First-principles data

## filled skutterudite Fe₄LaSb₁₂
PW91 results
density of states within about 0.4 eV of the Fermi level: 0.358 states/eV per atom